At the PBE level, WHfC (P3m1) shows a mean density of states in a window of roughly ±0.2 eV centred on E_F of 0.327 states/eV per atom and an average electron speed at the Fermi level of 2.221 10⁵ m/s. At the GFN1-xTB (tight binding) level, SiC (Cm) (+1.6% uniaxial strain along [010]) shows a mean density of states in a window of roughly ±0.2 eV centred on E_F of 0.343 states/eV per atom, a strain energy of 1.178 meV atom⁻¹ and a uniaxial tensile stress (negative in compression) of 1.945 GPa.